First-principles data

rev-vdW-DF2 gives an AlF adlayer on Al-terminated D0₂₃ ZrAl3(110) (surface cell area 1.47 nm²) (remark: lies above a mixture of thinner and denser layers in rev-vdW-DF2) a Δq_Bader per adsorbate (mean, negative for electron gain) at 8.2 nm⁻² of -0.11 e.